DFT results

the TS for N penetration into the Si/Ti-terminated Ti5Si3(0001) surface (N overlayer of 10.4 nm⁻² (5/cell), least-bound adatom between its lowest-energy sites at depth ≤ 2.15 Å and at 2.15–4.3 Å, the rest remaining on the surface) was studied in rev-vdW-DF2, where its vibrational frequency of N in the fixed host (lower of two modes across the path) equals 276 cm⁻¹ and its vibrational frequency of N in the fixed host (higher of two modes across the path) equals 742 cm⁻¹.